1. interstitial H near Si3N4 on polar GaN faces, z = 2.5 Å into the GaN from interface 2, GaN N face (000-1) against Si3N4, coordination 1 N (q = +1) and 2 Ga (q = -1): r2SCAN (remark: one site in one model; shallow levels aren't counted) thermodynamically stable charge state for all Fermi levels in the GaN gap 1 e